Computed values

We ran rev-vdW-DF2 on the reaction RuF2* + H* → RuF* + HF* on Ru(0001) (remark: a lower path, on which other bonds change too, may exist) and found that its dTS(Ru-F), breaking bond is 2.21 Å, its TS F···H distance (bond formation) is 1.33 Å, its imaginary frequency of the transition state (magnitude, rigid slab) is 1123 1/cm, its net adsorbate charge at the transition state from Bader analysis is -0.37 e and its ZPE correction to Ea,fwd is -0.10 eV.